Computed values

r2SCAN meta-GGA predicts that O10SSeSn2 (C2) (P = 3 GPa) has a calculated smallest valence-to-conduction band gap at the same k-point of 3.083 eV. DFT (PBEsol) gives La4PSbAs2 (Cmmm) (-1.5% biaxial strain in the (001) plane) a DOS within ~0.2 eV of EF of 0.135 states/eV per atom, an elastic strain energy of 5.567 meV atom⁻¹ and a ⟨σ∥⟩ (tension positive) of -2.047 GPa. DFT (PBEsol) predicts that AlAsNiSe (R3m) has a DOS within ~0.2 eV of EF of 0.695 states/eV per atom and a ⟨vF⟩ of 4.158 10⁵ m/s. GFN1-xTB (tight binding) gives B20 CoSi (P213) a cell volume per atom of 11.5 Å^3/atom.